DFT results

| crystal | symmetry | case | theory | result | experiment |
|---|---|---|---|---|---|
| AlCr2ScO6 | R3, #146 | +1.6% axial strain in the [0001] direction | GGA-PBEsol | lattice constant a 4.978 Å; c lattice constant 13.76 Å; calculated density 4.587 g/cm^3; mean NN distance 1.938 Å; minimum first-shell distance around Sc 2.028 Å; maximum first-shell bond length around scandium 2.192 Å | - |
| Mg2Ag3PdAl4 | P1 | +0.8% uniaxial strain along [100] | r²SCAN | lattice constant a 5.333 Å; b 5.294 Å; c lattice constant 6.946 Å; calculated density 5.707 g/cm^3; mean NN distance 2.655 Å; minimum first-shell distance around Pd 2.514 Å | - |
| Hf2Si (dihafnium silicide) | I4/mcm, #140 | - | r²SCAN | lattice constant a 6.551 Å; c lattice constant 5.162 Å; calculated density 11.54 g/cm^3; mean NN distance 2.720 Å | a = 6.553, c = 5.186 Å (Al2Cu type), density 11.7 g/cm³ (tetragonal, calculated from lattice constants) |
| Cu5Pt6Co | Immm, #71 | - | r²SCAN | lattice constant a 3.876 Å; b 7.193 Å; c lattice constant 11.62 Å; calculated density 15.86 g/cm^3; mean NN distance 2.637 Å | - |
| Pd2Ge3 | P6_3/mmc, #194 | - | GGA-PBEsol | lattice constant a 4.002 Å; c lattice constant 12.50 Å; calculated density 8.253 g/cm^3; mean NN distance 2.546 Å | - |
| CaMnAsH | P4/nmm | at 5 GPa | GGA-PBEsol | lattice constant a 3.745 Å; c lattice constant 7.816 Å; calculated density 5.179 g/cm^3; mean NN distance 2.278 Å; minimum first-shell distance around As 2.365 Å; maximum first-shell bond length around arsenic 2.365 Å | - |
| Al8Cu2Ni3Rh3 | P4/mmm, #123 | - | r²SCAN | lattice constant a 4.154 Å; c lattice constant 11.71 Å; calculated density 6.806 g/cm^3; mean NN distance 2.529 Å | - |
| Sc4RuFe | I422 | at 4 GPa | r²SCAN | lattice constant a 6.203 Å; c lattice constant 5.742 Å; calculated density 5.062 g/cm^3; mean NN distance 2.696 Å; mean bond length between the Fe site and its 10 nearest neighbours 2.731 Å | - |
| CoLiN | Pmn2_1, #31 | ε_biax = +1.5% in the (010) plane | r²SCAN | lattice constant a 2.817 Å; b 4.711 Å; c lattice constant 4.294 Å; calculated density 4.656 g/cm^3; mean NN distance 1.882 Å; minimum first-shell distance around Li 1.999 Å | - |
| Hg3Pt3La2 | Amm2, #38 | ε_biax = -0.8% in the (001) plane | r²SCAN | lattice constant a 4.536 Å; b 6.118 Å; c lattice constant 13.27 Å; calculated density 13.21 g/cm^3; mean NN distance 2.895 Å; minimum first-shell distance around Pt 2.813 Å | - |
| SnZrNi2O6 | R3, #146 | nonmagnetic calculation | r²SCAN | lattice constant a 5.157 Å; c lattice constant 14.27 Å; calculated density 6.414 g/cm^3; mean NN distance 2.029 Å | - |
| BiY2O2 | I4/mmm, #139 | - | r²SCAN | lattice constant a 3.869 Å; c lattice constant 13.49 Å; calculated density 6.888 g/cm^3; mean NN distance 2.491 Å; minimum first-shell distance around O 2.225 Å; maximum first-shell bond length around oxygen 2.225 Å | a = 3.873, c = 13.264 Å (ThCr2Si2 type, polycrystal, nominal O content x = 1.6, excess interstitial O, powder XRD Rietveld) |